Calculated properties

[r2SCAN ΔSCF on r2SCAN+rVV10 geometries] fluorinated m-HfO₂(1̄11) at a coverage of 18.3 F atoms nm⁻², surface Hf atom (bonded to 3 O and 4 F, and to F of the adsorbate; 2.2 Å below the adsorbate-free surface's top heavy atom) beside intact adsorbed SiF4, adsorbed at a surface density of 0.76 × 10¹⁴ per cm² (remark: its lab check passed, but had no case like this; the surface is metastable, as it has a lower form; less sure for a transition metal in a compound): Hf 4f7/2 CLS relative to the substrate component = 1.10 eV, Hf 4f7/2 CLS in the initial-state approximation, relative to the substrate peak = 0.80 eV, final-state (screening) contribution to the Hf 4f7/2 binding energy shift from the substrate line = 0.30 eV
[HSE06 on r2SCAN geometries] amorphous Ga-Zn-O with Ga:Zn = 2:1, O atom (neighbours Ga at 1.84 Å (which has 3 O), Zn at 1.88 Å (3 O), Zn at 1.97 Å (4 O); 2.92 Å from the defect) at an O vacancy holding one H (charge 0; as H on metal; the missing O was bonded to 3 Ga; nearest metals Ga at 2.2 Å, Ga at 2.3 Å, Ga at 2.4 Å, Ga at 2.7 Å and Zn at 3.0 Å) (remark: not checked against measurements; a learned potential made the glass; this form is never the stable one in HSE06): ¹⁷O Fermi contact term = -60.4 MHz, oxygen-17 principal hyperfine parameter A of smallest magnitude = -44.2 MHz, ¹⁷O hyperfine tensor eigenvalue of second-largest magnitude = -45.0 MHz, largest-magnitude ¹⁷O A-tensor principal component = -92.1 MHz
[DD-RSH-CAM] luzonite Ga3AlAs4 (space group P-43m), interstitial Cr, an ordered alloy (remark: a lower state may be missing; a less sure level; less sure for a partly filled d or f shell; a charge may not be stable; this method missed its lab check): (2+/+) level relative to the valence band maximum = 0.20 eV, (2+/+) level's depth below the conduction band minimum = 1.69 eV
[HSE06] an O vacancy near the interface of amorphous La2O3 on amorphous SiO2, 6.1 Å into the amorphous La2O3 from interface 1, total charge +2, reaction: H in the O vacancy + H on a nearby anion → the vacancy + H2 (remark: one path at one site in one model; not checked against measurements): forward reaction barrier = 1.20 eV
[HSE06] bixbyite In2O3 (space group Ia-3), Pd on In's site, on the In site with 6 O neighbours at a mean 2.18 Å, net spin 0 μB at charge +1 and 1 μB at charge 0 (remark: such values missed their lab check): E_rel (q = +1, from the q = 0 geometry) = 1.20 eV, electron–phonon coupling strength (Huang–Rhys factor) in charge state +1, from the geometry of charge state 0 = 24, effective phonon energy at charge +1, +1/0 configuration coordinate = 48 meV, effective phonon energy at charge 0, +1/0 configuration coordinate = 38 meV
[LAK on r2SCAN geometries] amorphous In-Ga oxide (In:Ga = 2:1), O atom (bonded to 2 In and 1 Ga; 3.81 Å from the defect) at an O vacancy holding one H (charge +1; as H on metal; the missing O was bonded to 2 In and 1 Ga; nearest metals In at 1.9 Å, Ga at 2.0 Å, In at 2.5 Å, In at 3.4 Å and In at 3.4 Å) (remark: such values missed their lab check; a learned potential made the glass): ¹⁷O C_Q = 2.90 MHz
[r2SCAN+rVV10] Pca2₁ ZrO₂ with Ge on 3.12% and Ti on 3.12% of the cation sites, cell and ions relaxed to zero stress, single Zr₃₀GeTiO₆₄ SQS cell: mean bond length at O sites = 2.122 Å
[transition-state theory on rev-vdW-DF2//r2SCAN+rVV10] clean InP(110), reaction WF6 → WF5* + F* (dissociative adsorption), surface supercell of 1.47 nm² (remark: r2SCAN+rVV10 missed its lab check on barriers): log10 of the rate coefficient in s⁻¹ for crossing the barrier out of the adsorbed state at 300 °C = 5.6, log10 of the rate coefficient in s⁻¹ for crossing the barrier out of the adsorbed state at 400 °C = 6.7
[ωB97X-D3(BJ)] the gas-phase ligand exchange SiHBr3 + AlH3 → SiH2Br2 + AlH2Br: r_Si–H (new bond in product 1) = 1.47 Å, Si-H Mayer BO (bond formed, product 1) = 0.95, q_Hirshfeld(Si) in product 1 = 0.30 e, newly formed Al–Br bond distance in product 2 = 2.25 Å, Mayer bond order of the second product's new aluminum–bromine bond = 1.18, Hirshfeld partial charge q(Al) in the second product = 0.49 e
[DD-r2SCAN + one-dimensional multiphonon theory with HSE06 coupling] anatase TiO₂, Zn_Ti defect, spin state with total moment 1 μB for defect charge +1 and 0 μB for defect charge 0 (remark: the same atoms are lower as another defect; other routes probably dominate; such values missed their lab check badly, and real capture can be far faster): electron-capture cross section of the +1 charge state at 300 K, direct multiphonon process = 5.5e-23 cm²
[r2SCAN+rVV10] GeH₄ on unpassivated, bare Cu(100), coverage 0.99 per nm², reacted: split into GeH3 (on Cu) and H (on Cu), 1 Ge-H bond opened: Bader net charge of the original adsorbate = -0.50 e, ΔΦ = -0.16 eV
[ωB97M-V/SMD//B3LYP-D4 with 12 explicit outer waters] reaction [Zr(C₃H₃O₄)(OH)(H₂O)₄]²⁺ ⇌ [Zr(C₃H₂O₄)(OH)(H₂O)₄]⁺ + H⁺ in aqueous solution, ligand, in any protonation state: malonate (remark: this method missed its lab check; the method's mean absolute error on like measurements is 1.6 log units): pKa (25 °C) = -0.8, standard reaction Gibbs energy at 25 °C = -4.8 kJ/mol
[ωB97X-D3(BJ)] the reactant complex of the gas-phase ligand exchange PtF6 + SiH2Cl2 → PtClF5 + SiH2ClF, triplet: distance between the Pt and F atoms whose bond is broken in the reaction = 2.09 Å, Mayer bond order (MBO) of the Pt–F bond cleaved during the reaction = 0.29, distance between the Si and Cl atoms whose bond is broken in the reaction = 2.07 Å, Mayer bond order (MBO) of the Si–Cl bond cleaved during the reaction = 1.05, Pt-Cl bond distance (bond that forms during the reaction) = 4.89 Å, Mayer bond order of the Pt–Cl bond formed in the reaction = 0.00
[HISS] regular Si-O bond near the Si₄O₅N₂/Si(001) interface, 1.4 Å into the amorphous Si4O5N2 from interface 1, total charge 0, reaction: among the atoms of Si-O + H2, a step that breaks H-H and forms Si-H and O-H (remark: one path at one site in one model; the products have a lower arrangement; not checked against measurements): final-state energy relative to the isolated neutral site and gas-phase H₂ = 1.52 eV
[r2SCAN with semicore states] amorphous In-Ga-O with In:Ga = 1:5, O atom (bonded to 3 In and 1 Ga at 1.89 to 2.33 Å), pristine, quenched model 5 (remark: such values missed their lab check; a learned potential made the glass): ¹⁷O C_Q = -3.62 MHz
[rev-vdW-DF2] adsorbate-free Si(111)-2×2 surface with adatoms, band of the rock of GeH3 bonded to Si (mixed with the motion of the slab's own bonds; 4 modes per cell) at the reacting site after the step Ge2H6(g) → GeH3* + GeH3* (at an adatom and the nearest rest atom (bare Si and bare Si)), simulation cell of 1.5 nm² (remark: the product may have lower forms): intensity-weighted mean harmonic frequency = 432 1/cm